compound, system, theory, remark, result
bare Ir(111), "surface Ir atom (bonded to 9 Ir, and to Zn of the adsorbate; level with the adsorbate-free surface's top heavy atom; one of 3 alike) beside reacted ZnMe2 (split into CH3Zn (on Ir) and CH3 (on Ir)), coverage 0.98 per nm²", r2SCAN ΔSCF on r2SCAN+rVV10 geometries, "its lab check passed, but had no case like this; other products may be lower", "core-level Ir 4f7/2 binding energy (from the Fermi level, calibrated to one measured line) 60.29 eV; core-level Ir 4f7/2 binding-energy shift (relative to the substrate's own line) -0.52 eV; initial-state part of the Ir 4f7/2 shift (relative to the substrate's own line) -0.53 eV; final-state (screening) part of the Ir 4f7/2 shift (relative to the substrate's own line) 0.01 eV"
"Zn-doped Al0.67Sc0.33N in the planar-constrained layered hexagonal phase (6.25% cation substitution, compensating vacancies at 2.08% of N sites)", "cell and ions relaxed to zero stress, single Al29Sc16Zn3N47 SQS cell", LDA, not checked against measurements, lattice constant a 3.423 Å; lattice constant c 4.233 Å
the reaction cyclo[C(CH2)CCCHCH]* → CH2C(C)CHCHC* on Sc/Si-terminated ScSi(010) (axes c < a < b), -, harmonic transition-state theory on r2SCAN+rVV10//rev-vdW-DF2, the same calculation in rev-vdW-DF2 missed its lab check on barriers, log10 of the forward rate constant in s⁻¹ (200 °C) 2.1; log10 of the forward rate constant in s⁻¹ (300 °C) 4.1; log10 of the forward rate constant in s⁻¹ (400 °C) 5.6; log10 of the backward rate constant in s⁻¹ (300 °C) 8.6
gas-phase reaction Si(SiMe3)F3 → SiF3 + SiMe3, -, a collision-limit estimate on ωB97M-V//PBE0-D3(BJ), not checked against measurements, log10 of an upper bound on the high-pressure rate constant in s⁻¹ (200 °C) -21.7; log10 of an upper bound on the high-pressure rate constant in s⁻¹ (300 °C) -14.6; log10 of an upper bound on the high-pressure rate constant in s⁻¹ (400 °C) -9.6